[PBEsol0] monoclinic ruthenium tetroxide (C2/c): strong-absorption onset (α = 10 μm⁻¹) = 4.370 eV, reflectance at 589 nm = 15.94 %, refractive index n (λ = 589 nm) = 2.329, absorption index k at 589 nm = 0.000, refractive index n (λ = 193 nm) = 1.571, absorption index k at 193 nm = 0.486
[M06-SX] tetragonal molybdenum trioxide (P-421m): strong-absorption onset (α = 10 μm⁻¹) = 4.070 eV, reflectance at 589 nm = 17.80 %, refractive index n (λ = 589 nm) = 2.459, absorption index k at 589 nm = 0.000, refractive index n (λ = 193 nm) = 1.798, absorption index k at 193 nm = 2.461 [experimental value: MoO3 (Pnma): refractive index = 2.3]
[DFT-HSE06] rhombohedral MnZr3O8 (R-3m), lattice fixed to that of MnRh3O8: strong-absorption onset (α = 10 μm⁻¹) = 4.585 eV, reflectance at 589 nm = 15.11 %, refractive index n (λ = 589 nm) = 2.272, absorption index k at 589 nm = 0.000, refractive index n (λ = 193 nm) = 2.732, absorption index k at 193 nm = 0.939
[DFT-r2SCAN] orthorhombic LaSeO (Cmce), lattice fixed to that of LaSO: strong-absorption onset (α = 10 μm⁻¹) = 2.417 eV, reflectance at 589 nm = 26.52 %, refractive index n (λ = 589 nm) = 3.101, absorption index k at 589 nm = 0.252, refractive index n (λ = 193 nm) = 2.458, absorption index k at 193 nm = 1.264